Calculated properties

PuBr3, sheet by DFT-PBEsol → lowest ω_opt(Γ) (< 0 if imaginary) 39.84 cm^-1
rhombohedral Al4NbNi2Pt in R3m, no. 160 by DFT-PBEsol → volume per atom 13.7 Å^3/atom
triclinic ordered CuInSeTe0.5S0.5 in P1, no. 1 by DFT-PBEsol → volume per atom 24.5 Å^3/atom
Mg4IrPdIn2 in P-6m2 by DFT-HSE06 (remark: without LO-TO splitting) → highest-frequency Γ mode without LO–TO splitting 298 cm^-1